Simulation summary

PBE run on Ga3Ta2 (P4/m, No. 83), Hg_Ga (next to 4 Ga and 8 Ta), sublattice concentration 1/18 finished: density of states within about 0.4 eV of the Fermi level = 0.443 states/eV per atom
rev-vdW-DF2 run on ordered W0.5Mo0.5Se0.25Te1.75 (Pm, No. 6), V_Te^0 (site 6 of 7), 24 atoms per supercell finished: density of states within about 0.4 eV of the Fermi level = 0.350 states/eV per atom